Computed values

When a Si atom (bonded to 3 O at 1.65 to 1.66 Å and 1 Si at 2.42 Å; 1.4 Å from the defect's centre; 5.2 Å into the amorphous SiO2 from the interface) at an O vacancy (charge 0; 6.2 Å into the amorphous SiO2 from the interface) in a stack of (001)-oriented monoclinic HfO2 on amorphous SiO2 is calculated with HSE06 ΔSCF (remark: atoms' shifts narrowly missed their lab check; one small model of the interface; the frozen core made Si's shifts 12% too large in test molecules), the Si 2p binding energy shift with respect to the same atom without the defect is -0.67 eV.
We ran r2SCAN ΔSCF on HSE06 geometries on a Si atom (bonded to 1 H at 1.49 Å and 3 Si at 2.31 to 2.33 Å; bonded to the added H; 2.1 Å into the Si from the interface) at a Si vacancy with added H (charge 0; spin moment 1 μB; 3.0 Å into the Si from the interface) in a stack of (001)Si/SiO2 structure (model no. 3) (remark: atoms' shifts narrowly missed their lab check; one small model of the interface; the mean of any spin-split line; atoms move off their sites; the frozen core made Si's shifts 12% too large in test molecules) and found that its Si 2p binding energy shift with respect to the same atom without the defect is -0.02 eV.
We ran HSE06 ΔSCF on a Si atom (bonded to 1 O at 1.67 Å, 1 Si at 2.38 Å and 1 Ge at 2.43 Å; 1.4 Å from the defect's centre; 0.6 Å into the Si0.5Ge0.5 from the interface) at an O vacancy (charge 0; 0.2 Å into the Si0.5Ge0.5 from the interface) in a stack of SiO2 on Si0.5Ge0.5(001) pseudomorphic to Si (remark: atoms' shifts narrowly missed their lab check; one small model of the interface; the alloy is an ordered stand-in; the frozen core made Si's shifts 12% too large in test molecules) and found that its Si 2p binding energy shift with respect to the same atom without the defect is -0.66 eV.
When the Si–vacancy complex (Si_Ga–V_P) in zinc-blende GaP [F-43m] (charge 0, atom: Si with 3 P at 2.32 to 2.35 Å, part of the defect) is calculated with HSE06 ΔSCF on r2SCAN geometries (remark: such values missed their lab check; one k-point can split like atoms by about 0.3 eV; the frozen core may make Si's shifts 10 to 20% too large), the Si 2p core-level binding energy shift relative to substitutional Si on the Ga site in charge state +1 is -1.76 eV.
When a Si atom (bonded to 3 O at 1.59 to 1.60 Å and 1 F at 1.61 Å; bonded to the added F; 3.4 Å into the amorphous SiO2 from the interface) at an O vacancy with added 2 F (charge 0; 1.8 Å into the amorphous SiO2 from the interface) in a stack of amorphous SiO2 on amorphous InGaZnO4 (model 2) is calculated with r2SCAN ΔSCF on HSE06 geometries (remark: atoms' shifts narrowly missed their lab check; one small model of the interface; the frozen core made Si's shifts 12% too large in test molecules), the Si 2p binding energy shift with respect to the same atom without the defect is 1.10 eV.
When a Si atom (bonded to 1 H at 1.70 Å, 3 Si at 2.32 to 2.33 Å and 1 Ge at 2.56 Å; bonded to the added H; 7.7 Å into the Si0.75Ge0.25 from the interface) at interstitial H (charge -1; 8.7 Å into the Si0.75Ge0.25 from the interface) in a stack of SiO2 on Si0.75Ge0.25(001) pseudomorphic to Si is calculated with HSE06 ΔSCF (remark: atoms' shifts narrowly missed their lab check; one small model of the interface; the alloy is an ordered stand-in; the frozen core made Si's shifts 12% too large in test molecules), the Si 2p binding energy shift with respect to the same atom without the defect is -0.49 eV.
We ran HSE06 ΔSCF on a Si atom (bonded to 3 Si at 2.35 to 2.39 Å; 2.1 Å from the defect's centre; 0.7 Å into the Si0.5Ge0.5 from the interface) at a Si vacancy (charge -1; spin moment 1 μB; 2.1 Å into the Si0.5Ge0.5 from the interface) in a stack of pseudomorphic Si0.5Ge0.5/Si(001) (remark: atoms' shifts narrowly missed their lab check; one small model of the interface; the mean of any spin-split line; includes a move of the unpaired electrons, which photoemission may not show; the frozen core made Si's shifts 12% too large in test molecules) and found that its Si 2p binding energy shift with respect to the same atom without the defect is -0.83 eV.
We ran HSE06 ΔSCF on r2SCAN geometries on the Pt–Se complex (Pt_Si–Se_Si) in diamond cubic Si [Fd-3m] (charge +2, atom: Si with 3 Si at 2.33 to 2.35 Å and 1 Se at 2.46 Å, 2.5 Å from the defect) (remark: such values missed their lab check; one k-point can split like atoms by about 0.3 eV; the frozen core may make Si's shifts 10 to 20% too large) and found that its ΔBE(Si 2p) vs. defect-free bulk is 1.38 eV.
We ran PBEsol ΔSCF on r2SCAN geometries on N on O's site next to Si on Al's site in alpha-Al2O3 [R-3c] (charge -2, atom: Si with 1 N at 1.69 Å and 2 O at 1.76 Å, part of the defect) (remark: such values missed their lab check; the frozen core may make Si's shifts 10 to 20% too large) and found that its Si 2p core-level binding energy shift relative to substitutional Si on the Al site in charge state +1 is -4.52 eV.
When a Si atom (bonded to 1 O at 1.77 Å, 2 Si at 2.42 to 2.43 Å and 1 Hf at 3.08 Å; 1.3 Å from the defect's centre; 0.1 Å into the Si from the interface) at an O vacancy (charge 0; 1.0 Å into the amorphous HfO2 from the interface) in a stack of HfO2-on-silicon system with (001) substrate orientation is calculated with HSE06 ΔSCF (remark: atoms' shifts narrowly missed their lab check; one small model of the interface; the frozen core made Si's shifts 12% too large in test molecules), the BE(Si 2p) − mean BE(Si 2p inside defect-free Si) is 0.85 eV.